We ran AMSET without the carriers' screening of phonons (r²SCAN's bands fitted to HSE06's, with spin-orbit coupling) on CeOBr2 in P63/mmc, hexagonal and found that its electron mobility at 600 K (AMSET) is 0.0 cm2/V·s, its peak n-type thermoelectric power factor S²σ at 600 K from AMSET is 0.5 μW/(cm K²), its AMSET thermopower at n = 10¹⁹ cm⁻³ and T = 600 K is -721 uV/K, its peak dimensionless figure of merit for electron carriers at 600 K with an assumed phonon thermal conductivity κph is 0.03, its AMSET electron mobility along the second-best axis at 600 K is 0.0 cm2/V·s and its polar optical phonon scattering rate of electrons in the pure crystal at 600 K is 730.6 per ps.

We ran r²SCAN+rVV10 on the (010) facet of SrPt2As2 (strontium platinum arsenide) in P21/c, monoclinic and found that its E_surf is 0.91 J m⁻².

We ran HSE06 on spinel cadmium indate in Fd-3m, cubic and found that its lattice thermal conductivity κa at room temperature (Boltzmann transport, HSE06 hybrid functional) is 17.23 W/m-K, its lattice thermal conductivity along the b axis at room temperature from the Boltzmann transport equation with HSE06 is 17.23 W/m-K, its lattice part of the thermal conductivity parallel to c at room temperature (Boltzmann transport theory, HSE06 hybrid DFT) is 17.23 W/m-K, its mean free path above which phonons carry half of the heat at room temperature (Boltzmann transport, HSE06) is 210.5 nm, its average isotopically pure lattice thermal conductivity at room temperature (BTE, HSE06) is 17.35 W/m-K and its four-phonon scattering fraction for heat-carrying phonons at room temperature (BTE, HSE06) is 4.5 %.

We ran r²SCAN+rVV10, for the best-conducting or the mean polarisation on In3Se4 (indium selenide) in R-3m, rhombohedral (remark: above a zero of ε1 at 1.26 eV that is too damped to count) and found that its lowest plasmon energy for the most conductive or the average polarisation is 15.49 eV.